compound & system & theory & remark & La dissolution energy from hexagonal-phase La$_2$O$_3$, with monoclinic HfO$_2$ as by-product [eV per La] & doping-induced change in the vacuum level difference (dopant-side surface minus opposite surface) [eV] \\
\hline
freestanding ($\bar{1}$11)-oriented monoclinic HfO$_2$ (P21/c) thin film with a thickness of 6 cation layers & clean surfaces, 2 La substituting for Hf and 1 O vacancy per 44 Å² cell, dopants in the subsurface (second) cation layer & LDA on r²SCAN+rVV10 geometries & not checked against measurements; includes a move of the O vacancy to the surface & 0.488 & -0.02 \\